- F on N's site with added H near the interface of Si3N4 on the polar faces of GaN, depth 3.2 Å in the GaN, Ga-polar (0001) face against Si3N4, interface 1: DFT-r2SCAN (remark: one site in one model; one charge is only metastable; its depth differs with its charge; the same calculation in HSE06 missed its lab check) E_t − E_v (+2/+1), GaN -0.32 eV